First-principles data

Crystal  Space group  Functional  Reflectivity at 450 nm [%]  Reflectivity at 550 nm [%]  Reflectivity at 633 nm [%]  Reflectivity at 650 nm [%]
Mn3GeC  #140  DFT (r2SCAN)  45  52  55  55
Ga2Co  #139  DFT (r2SCAN)  41  48  52  53
CoCr2B2  #127  DFT (r2SCAN)  49  55  54  54
NiIr2Pd  R-3m  DFT (r2SCAN)  69  73  78  78
Sr2Pt6SnSi  C2/m  DFT (r2SCAN)  53  52  54  54
NiCo2MgC  #123  DFT (r2SCAN)  45  53  57  58
ScZrPdIn  P4mm  DFT (r2SCAN)  45  52  53  53
PdAu2  R-3m  DFT (r2SCAN)  53  61  65  66
SnPtSc  #190  DFT (r2SCAN)  52  52  52  53
Zn8MgY3  #160  DFT (r2SCAN)  60  67  70  69
Ni2Mg5Sc4  #10  DFT (r2SCAN)  52  53  57  59
V4N3  #139  DFT (r2SCAN)  58  62  61  61
GaAg4Ca  #216  DFT (r2SCAN)  65  74  71  71
Mg2NiAu  P4/mmm  DFT (r2SCAN)  70  62  56  57
In2Ir2RhY3Ge  #38  DFT (r2SCAN)  51  46  49  51
Bi3Au2Ca3  #63  r2SCAN+rVV10  50  52  48  47